First-principles data

[r2SCAN-D4//ωB97X-D3(BJ)] gas-phase dissociative ionization e⁻ + InMe(Me-amd) → InMe + Me-amd⁺ (rearranged) + 2 e⁻, Me-amd: N,N'-dimethylacetamidinato (remark: not checked against measurements): 0 K thermochemical threshold energy = 10.23 eV
[r2SCAN-D4//ωB97X-D3(BJ)] gas-phase ion-pair formation e⁻ + Hf(OiPr)4 → Hf(OiPr)3⁺ + OiPr⁻ + e⁻ (remark: not checked against measurements): 0 K thermochemical threshold energy = 8.99 eV
[r2SCAN-D4//ωB97X-D3(BJ)] gas-phase ion-pair formation e⁻ + SiMeF3 → SiF3⁻ + CH3⁺ + e⁻ (remark: not checked against measurements): 0 K thermochemical threshold energy = 12.04 eV
[ωB97M-V//ωB97X-D3(BJ)] gas-phase dissociative ionization e⁻ + RuMeF → RuF⁺ + CH3 + 2 e⁻ (remark: not checked against measurements): 0 K thermochemical threshold energy = 10.65 eV
[ωB97M-V//ωB97X-D3(BJ)] gas-phase ion-pair formation e⁻ + Ru(CO)2(CNMe) → Ru(CO)2⁺ + CNMe⁻ (as loosely held pieces) + e⁻, CNMe: methyl isocyanide (remark: not checked against measurements; unsure, as CCSD(T) disagrees): 0 K thermochemical threshold energy = 9.21 eV
[CCSD(T)//ωB97X-D3(BJ)] the gas-phase dissociative ionization e⁻ + Ru(CO)2(N2) → Ru(CO)2⁺ + N2 + 2 e⁻ (remark: not checked against measurements): 0 K thermochemical threshold energy = 8.46 eV
[r2SCAN-D4//ωB97X-D3(BJ)] Sr⁺ production in the gas phase through e⁻ + SrCl → Sr⁺ + Cl + 2e⁻ (remark: not checked against measurements): 0 K thermochemical threshold energy = 10.04 eV
[B2GP-PLYP-D3(BJ)//ωB97X-D3(BJ)] TeCl3 + Cl⁻ channel of DEA to gaseous TeCl4 (remark: not checked against measurements): 0 K thermochemical threshold energy = -1.08 eV
[r2SCAN-D4//ωB97X-D3(BJ)] gas-phase dissociative ionization e⁻ + TeCl(NMe2) → Te(NMe2)⁺ + Cl + 2 e⁻ (remark: not checked against measurements): 0 K thermochemical threshold energy = 10.18 eV
[PBE0-D3(BJ)//ωB97X-D3(BJ)] gas-phase dissociative ionization e⁻ + phenol → Ph⁺ + OH + 2 e⁻: 0 K thermochemical threshold energy = 12.93 eV
[CCSD(T)//ωB97X-D3(BJ)] gas-phase electron-impact dissociative ionization GeOI + e⁻ → O⁺ + GeI + 2e⁻ (remark: not checked against measurements): 0 K thermochemical threshold energy = 17.71 eV
[ωB97M-V//ωB97X-D3(BJ)] reaction NiCl2(g) + e⁻ → NiCl⁺(g) + Cl⁻(g) + e⁻ (remark: not checked against measurements): 0 K thermochemical threshold energy = 9.37 eV